DFT results

r2SCAN on r2SCAN+rVV10 geometries run on hydroxylated monoclinic HfO2(-111), with 2.3 terminal OH, 2.3 bridging OH and 2.3 H2O per nm², Hf atom (bonded to 4 Cl, and to 2 O of the surface) of intact adsorbed HfCl4, coverage 0.76 per nm² (remark: a bond of the surface opens) finished: net Bader charge of the hafnium atom in the ground state = 2.50 e, Bader charge on Hf in the core-hole state, including the charge of the hole = 2.53 e, Bader electron gain ΔN of the adsorbate in response to core ionization (overestimates the transferred charge) = 0.34